Crystal  Space group  Case  Method  CBM depth below vacuum [eV]
Rb$_{2}$KRhCl$_{6}$(10$\bar{1}$0) slab  P$\bar{3}$m1  12.1-Å-thick slab  rev-vdW-DF2  3.5